According to r2SCAN, Ga4B3N6P (space group R3m) has a volume of 10.0 Å³/atom. According to MACE-MPA-0 (machine-learned potential), TiNi4Au (space group F-43m, No. 216) has a bulk modulus of 196 GPa.